Mg₂SeI₂, 2D sheet / r2SCAN meta-GGA / E_vac − E_VBM 6.48 eV
monoclinic ordered Hf₀.₅Zr₀.₅O₂ [Pc], (010) face, 10.1 Å thick film / PBE0@PBE / E_vac − E_VBM 8.62 eV